| compound | space group | case | theory | remark | result |
|---|---|---|---|---|---|
| niobium gallium carbide (Nb2GaC) | R3m, no. 160 | - | HSE06 | - | formation energy -0.7 eV/atom |
| NbAu7 | Fm-3m | - | HSE06 | without LO-TO splitting | highest zone-center phonon frequency 152 cm-1 |
| Tl2SeCl4Br2 | I4/mmm, no. 139 | +3% biaxial strain in the (001) plane | PET-OMat-S (machine-learned potential) | - | volume 31 Å³/atom |
| Rb2CuNiCl6 | P-3m1, no. 164 | +2% biaxial strain in the (0001) plane, other dimensions held | MGGAC | - | spin polarisation near the Fermi level -100 %; largest spin moment on one atom 1.652 μB |
| CuMgSe2 | Cmc21, no. 36 | - | PBEsol | - | density 4.761 g/cm³; mean distance to the nearest neighbour 2.471 Å; lattice constant a 3.902 Å; lattice constant b 15.86 Å; lattice constant c 5.540 Å; mean distance from the Cu site to its 5 nearest neighbours 2.511 Å |
| CaLaLiIn | F-43m | - | HSE06 | - | density of states within about 0.4 eV of the Fermi level 0.474 states/eV per atom |
| chalcopyrite-type CuPN2 | - | -2.4% biaxial strain in the (001) plane | PBEsol | - | volume 9 Å³/atom |
| hafnium(IV) selenide (HfSe2) | Pa-3, no. 205 | - | LDA | - | volume 23 Å³/atom |
| C4H20B4Cl2N2O6 | P-1 | at 3 GPa | r²SCAN+D3(BJ) | - | shear modulus (Hill average) 9.65 GPa; Young's modulus (Hill average) 26.38 GPa; Poisson's ratio (Hill average) 0.367 |
| MgY2Ni9 | R3m | -0.75% biaxial strain in the (10-10) plane | PBEsol | - | density of states within about 0.4 eV of the Fermi level 1.010 states/eV per atom; spin polarisation near the Fermi level -14.96 %; largest spin moment on one atom 0.217 μB; energy relative to the unstrained cell 1.171 meV/atom; mean in-plane stress, positive in tension -1.944 GPa |
| Ba2LaTaO6 | C2/m, no. 12 | - | WC | - | calculated band gap 3.5 eV |
| In3Al2P2N2As | Pm, no. 6 | +1% uniaxial strain along [001] | PET-OMat-S (machine-learned potential) | - | energy relative to the unstrained cell 0.843 meV/atom; uniaxial stress, positive in tension 1.320 GPa |